Calculated properties

Cs2C14Te3 (P-1) was studied in r2SCAN+rVV10, where its shear modulus μ equals 39 GPa and its elastic modulus (E) equals 96 GPa.